First-principles data

Crystal & Symmetry & Case & Method & Remark & Result \\
\hline
added Pt atom in a-WSi2 & - & relaxed from the largest voids, mean over sites & r2SCAN & a learned potential made the glass & Bader charge of Pt (at the easiest hop's saddle) -1.49 e; Bader volume of Pt (at the easiest hop's saddle) 20.7 Å³; magnetic moment of Pt (at the easiest hop's saddle) 0 μB; distance from Pt to its nearest atom (at the easiest hop's saddle) 2.34 Å \\
NbC & Fm-3m & platinum substitutional on carbon (PtC) & r2SCAN & - & Bader charge of Pt -1.27 e; magnetic moment of Pt 0 μB; relaxation volume 14.6 Å³; shortest Pt-Nb distance 2.49 Å; shortest Pt-C distance 3.19 Å \\
Mo2N & I41/amd & Pt migration by the interstitial mechanism & r2SCAN & - & Bader charge of Pt (at the transition state) -0.99 e; magnetic moment of Pt (at the transition state) 0 μB; relaxation volume (at the transition state) 26.0 Å³; shortest Pt-Mo distance (at the transition state) 2.26 Å; shortest Pt-N distance (at the transition state) 2.37 Å \\
pristine GaAs (110) facet & - & Pt atom (bonded to 4 C, and to As of the surface) of intact adsorbed Pt(MeCp)Me3, coverage 0.74 per nm² & r2SCAN on r2SCAN+rVV10 geometries & partly dissociated, with a bond stretched by over 18% & Bader charge of Pt (ground state) 0.39 e; Bader charge of Pt (with the core hole, counting its charge) 0.37 e; adsorbate's gain of Bader electrons with the core hole (which overstates the charge transfer) 0.37 \\
bare Pt(111) slab & - & surface Pt atom (bonded to 9 Pt, and to C and O of the adsorbate; 0.4 Å above the adsorbate-free surface's top heavy atom) beside the adsorbed product of the step OMe* → O* + CH3* (earlier: OMe is adsorbed alone), coverage 0.94 per nm² & r2SCAN on r2SCAN+rVV10 geometries & the program warned about the relaxation's electronic state; the product may have lower forms & Bader charge of Pt (ground state) 0.29 e; Bader charge of Pt (with the core hole, counting its charge) 0.27 e \\